First-principles data

vacuum-separated ZrO2 (011) slab containing 6 cation planes and constructed from the non-centrosymmetric orthorhombic structure (space group Pca2_1), polar axis c, bare | LDA on r2SCAN+rVV10 geometries (remark: not checked against measurements) | E(parent bulk) − E(monoclinic P21/c bulk) 40.1 meV per cation
Pmn21-HfO2 (polar orthorhombic) as a freestanding (011) slab 5 cation layers thick, indexed on a 3.4 × 5.1 × 3.8 Å cell, with 2 × (O replaced by NH) on each face per 43 Å² cell | r2SCAN on r2SCAN+rVV10 geometries (remark: not checked against measurements) | E(parent bulk) − E(monoclinic P21/c bulk) 125.0 meV per cation
vacuum-separated Hf0.5Zr0.5O2 (011) slab containing 8 cation planes and constructed from the non-centrosymmetric orthorhombic structure (space group Pca2_1), polar axis c, Hf and Zr in alternate planes, with 1 × (O added as a peroxide) on each face per 37 Å² cell, faces named by its polarization as cut | LDA on r2SCAN+rVV10 geometries (remark: not checked against measurements) | E(parent bulk) − E(monoclinic P21/c bulk) 43.3 meV per cation